[HISS] intermetallic Nb₂MoCo (space group Fm3̄m, No. 225): magnetic moment = 0.31 Bohr magnetons per atom
[PBEsol] aluminum selenide (Al₂Se₃) (space group I4₁md, No. 109), zinc atom occupying an aluminum lattice site, substituted fraction x = 1/16: computed max. energy gap near EF = 2.222 eV, computed energy separation between the highest filled and lowest empty states = 0.000 eV [experiment: undoped Al2Se3 (defect wurtzite, P63mc): band gap = 3.1 eV (300 K)]
[HSE06] cesium chromium telluride (Cs₄CrTe₄) (space group I4̄2m, No. 121), (110) facet, 10.6 Å slab (remark: doubtful: the step to a band edge, which was taken from another method's bands, may not hold here): computed Eg = 1.24 eV
[LDA] SnTeS₄ (space group Pmn2₁, No. 31), free-standing 2D crystal, 3 layers thick: conduction-band effective mass = 0.46 m_0
[HSE06] Mg5Rh4Pt (space group P4/mmm), (110) surface, 6.6 Å film: computed Eg = 0.00 eV
[PBEsol] BaSrIr2Rh4In8 (space group P2/m): bulk modulus = 77 GPa
[HSE06] Cs₂Ag₂ZrS₃Se (space group P1, No. 1), neutral antisite zirconium on the silver sublattice (site 2 of 2), pure-element reservoirs, 36-atom supercell (remark: doubtful: it includes the strain energy of another functional's geometry): formation energy E_f = -0.07 eV
[HSE06] intermetallic Mn₂PtCu (space group F222, No. 22) (remark: not the ground state): density of electronic states g(E) within roughly 0.4 eV on either side of the Fermi level = 0.271 states/eV per atom, spin polarization near EF = -17.43 %, highest spin magnetic moment among all atomic sites = 4.397 Bohr magnetons
[MS-PBEl] intermetallic Ca₃Al₄Sn₂ (space group P31m, No. 157): density of electronic states g(E) within roughly 0.4 eV on either side of the Fermi level = 0.325 states/eV per atom
[PBEsol] SmOF (space group Pnma), (001) surface, 6.8 Å film: magnetic moment = 1.67 Bohr magnetons per atom
[HISS] β2-Na₂ThF₆ (101̄0), 20.7 Å slab: conduction band minimum below the vacuum level = 0.71 eV
[MN12-SX] intermetallic Pt₆Pd₂Cu (space group P6̄m2, No. 187): density of electronic states g(E) within roughly 0.4 eV on either side of the Fermi level = 0.695 states/eV per atom
[HSE06+D3(BJ)] 1T-NbTe₂ (space group P3̄m1, No. 164), titanium atom occupying a niobium lattice site, substituted fraction x = 1/9: density of electronic states g(E) within roughly 0.4 eV on either side of the Fermi level = 0.487 states/eV per atom
[PBEsol+DMFT] intermetallic Pt₄Co (space group I4/m, No. 87): highest long-lived on-site d-electron moment in the paramagnetic (PM) phase = 1.672 Bohr magnetons, maximum equal-time d-shell moment = 1.932 Bohr magnetons, effective mass enhancement = 2.825
[BEEF-vdW] calcium vanadium oxide (Ca₂VO₄), film with its surfaces parallel to the (010) planes, thickness t ≈ 14 Å (ordered-cell indices): conduction band minimum below the vacuum level = 2.35 eV
[PET-OMat-S (machine-learned potential)] Ca₄Mn₅CuNi₂As₈ (space group Fmm2, No. 42): atomic volume = 17.8 Å³/atom
[HSE06] rubidium potassium osmium oxide (RbK₂OsO₄) (space group I4̄m2, No. 119), (100) facet, 9.5 Å slab: ionization potential = 4.35 eV
[HSE06] intermetallic Ti₄IrAu (110) (space group P4/mmm, No. 123), 4.3 Å slab (remark: doubtful: it includes the strain energy of another functional's geometry): surface formation energy = 2.18 J m-2
[r2SCAN] La2TeH4 (space group R-3m): computed max. energy gap near EF = 2.240 eV, computed energy separation between the highest filled and lowest empty states = 2.240 eV
[HSE06] intermetallic AgCuIn₄ (space group Fmmm, No. 69), neutral native silver interstitial, pure-element reservoirs, 24-atom supercell (remark: doubtful: it includes the strain energy of another functional's geometry): formation energy E_f = 0.48 eV
[HSE06] cesium niobium chloride (CsNbCl₆) (space group R3̄m, No. 166), tantalum atom occupying a niobium lattice site, substituted fraction x = 1/4: computed max. energy gap near EF = 3.252 eV, computed energy separation between the highest filled and lowest empty states = 3.252 eV
[r2SCAN] Hf4Cu4Ge2Si2BiSb3 (space group Fmm2): atomic volume = 18.6 Å³/atom
[r2SCAN] Ca3GaO (space group Pm-3m), Cd substituting for Ga, 1 in 8: density of electronic states g(E) within roughly 0.4 eV on either side of the Fermi level = 0.510 states/eV per atom
[TPSS] intermetallic BaCaZn₂Ga₂ (space group P3̄m1, No. 164), neutral barium vacancy, pure-element reservoirs, 24-atom supercell (remark: doubtful: it includes the strain energy of another functional's geometry): formation energy E_f = 2.87 eV